DFT results

1. NaLiCdO2 (C2/m), +2.25% biaxial strain in the (001) plane, other dimensions held: MACE-MPA-0 (machine-learned potential) softest optical mode frequency at q = 0 (negative if unstable) 55.40 cm⁻¹
2. Hf2Mg3Pd3TiZr3 (Cmm2): WC (remark: doubtful: it includes the strain energy of another functional's geometry) energy of mixing ΔE_mix (reference states: MgHfZrPd and MgTiZrPd, both in space group P4mm) 7.815 meV/atom
3. ordered CuGa0.5In1.5 (P-4m2): r2SCAN+rVV10 density of states within about 0.2 eV of the Fermi energy 0.314 states/eV per atom
4. Br2FLa (P63/mmc), uniaxial strain ε = +0.75% along [11-20]: PBEsol+D3(BJ) (remark: doubtful: it relaxed to a cell whose proportions differ from the given one's by over 8%) volume 24 Å^3/atom
5. ordered In0.25Ga0.75P0.25Sb0.75 (P3m1), uniaxial strain ε = +2% along [0001]: DFT-r2SCAN strain energy E_s 3.962 meV/atom, applied uniaxial stress (σ > 0 for tension) 2.244 GPa
6. Zr4CP3 (Pm-3m): DFT-r2SCAN volume 17 Å^3/atom
7. In4N2PSb (P3m1), (0001) biaxial strain, ε = -3%: GAM volume 23 Å^3/atom
8. Al4AuInY (P4/mmm): DFT-PBEsol enthalpy of formation -0.3 eV/atom